When YCr2Ge2 (I4/mmm) is calculated with GGA-PBE, the largest atomic magnetic moment is 2.33 Bohr magnetons, the magnetisation μ0M is 0.00 T, the unsigned degree of spin polarisation at EF is 0.0 % and the E(lowest non-FM order) − E(FM) is -231 meV per magnetic atom.

We ran GGA-PBE on TbRu2Si2 (I4/mmm) and found that its rigidity modulus is 79.9 GPa and its Young's modulus is 204 GPa.

When BaRh2Si2 (I4/mmm) is calculated with r²SCAN, the volume per atom is 20.6 Å³ per atom.

We ran r²SCAN+U on Cd2NiWO6 (R-3) and found that its largest atomic magnetic moment is 1.72 Bohr magnetons, its magnetisation μ0M is 0.00 T and its E(lowest non-FM order) − E(FM) is -8 meV per magnetic atom.

We ran r²SCAN on Co8H (R-3m) and found that its E_f is 0.03 eV/atom.

When Mo2O5 (P-1) is calculated with r²SCAN+rVV10, the volume per atom is 13.6 Å³ per atom.

When matlockite-type CaIF is calculated with HSE, the computed smallest direct gap is 5.31 eV.

We ran HSE on Li2SrGeO4 (Ama2) and found that its volume per atom is 12.0 Å³ per atom.

When LiMn2F6 (C2/c) is calculated with r²SCAN, the calculated density is 3.80 g/cm^3 and the cohesive energy is 4.43 eV/atom.

When ZrOTe (P213) is calculated with r²SCAN+rVV10, the volume per atom is 18.5 Å³ per atom.

When Sc3Co (Cmcm) is calculated with LDA, the calculated density is 4.32 g/cm^3 and the N(EF) is 1.25 per eV per atom.

When Na6P4O10·4H2O (P-1) is calculated with r²SCAN, the computed bandgap energy is 4.07 eV.